First-principles data

Eu3SnSeTe3 (R3m); MACE-MPA-0 (machine-learned potential) (remark: without LO-TO splitting); highest optical phonon frequency at Γ: 135 cm⁻¹
YOs2Ge2 (I4/mmm); PBEsol (remark: without LO-TO splitting); highest optical phonon frequency at Γ: 275 cm⁻¹
C18H12N6NiS4 (P-1), at p = 4 GPa; r2SCAN+D3(BJ) (remark: without LO-TO splitting); highest optical phonon frequency at Γ: 3387 cm⁻¹
FePd3Au (Cmcm); PBEsol (remark: without LO-TO splitting); highest optical phonon frequency at Γ: 216 cm⁻¹
lithium rubidium molybdate (P31c); PET-MAD-S 1.6 (machine-learned potential) (remark: without LO-TO splitting); highest optical phonon frequency at Γ: 900 cm⁻¹
WAlCu (I4mm); PET-OMat-S (machine-learned potential) (remark: without LO-TO splitting); highest optical phonon frequency at Γ: 308 cm⁻¹
HfV2Te4 (C2/m); PET-OMat-S (machine-learned potential) (remark: not the ground state; without LO-TO splitting); highest optical phonon frequency at Γ: 197 cm⁻¹
LaAu4Al3 (P4/mmm); HISS (remark: without LO-TO splitting); highest optical phonon frequency at Γ: 337 cm⁻¹
HfMnCoSn (F-43m); PET-OMat-S (machine-learned potential) (remark: without LO-TO splitting); highest optical phonon frequency at Γ: 236 cm⁻¹
Sc2Rh4SnGe (P4/nmm); HSE06 (remark: without LO-TO splitting); highest optical phonon frequency at Γ: 306 cm⁻¹
W2IrPtNi2 (P4mm); PBEsol (remark: without LO-TO splitting); highest optical phonon frequency at Γ: 253 cm⁻¹
Zr2Co2Ag (P4/mbm); PBEsol (remark: without LO-TO splitting); highest optical phonon frequency at Γ: 229 cm⁻¹
NbPd2CoSi4 (Pm); PET-OMat-S (machine-learned potential) (remark: without LO-TO splitting); highest optical phonon frequency at Γ: 434 cm⁻¹
PtPdCu3 (Imm2); MACE-MPA-0 (machine-learned potential) (remark: without LO-TO splitting); highest optical phonon frequency at Γ: 209 cm⁻¹
La2YBiO4Te2 (Amm2); r2SCAN (remark: without LO-TO splitting); highest optical phonon frequency at Γ: 526 cm⁻¹
Cu2Ag6In (Immm); SevenNet-l3i5 (machine-learned potential) (remark: without LO-TO splitting); highest optical phonon frequency at Γ: 153 cm⁻¹
LiRu3C (Pm-3m); r2SCAN (remark: without LO-TO splitting); highest optical phonon frequency at Γ: 509 cm⁻¹
Al4CN2Se (I-42m); SevenNet-l3i5 (machine-learned potential) (remark: without LO-TO splitting); highest optical phonon frequency at Γ: 801 cm⁻¹
Cd3Be2S5 (Imm2); PBEsol (remark: without LO-TO splitting); highest optical phonon frequency at Γ: 557 cm⁻¹
Hf2NbGeO8 (Cmmm); PBEsol (remark: without LO-TO splitting); highest optical phonon frequency at Γ: 792 cm⁻¹
BaMnAl6 (P4/mmm); r2SCAN (remark: without LO-TO splitting); highest optical phonon frequency at Γ: 340 cm⁻¹
UAgSi (P63/mmc); PBEsol (remark: without LO-TO splitting); highest optical phonon frequency at Γ: 260 cm⁻¹
Fe5BiSe4 (Immm); PBEsol (remark: not the ground state; doubtful: it relaxed to a cell whose proportions differ from the given one's by over 8%; without LO-TO splitting); highest optical phonon frequency at Γ: 304 cm⁻¹
aluminum orthoniobate (P21212); PBEsol (remark: without LO-TO splitting); highest optical phonon frequency at Γ: 821 cm⁻¹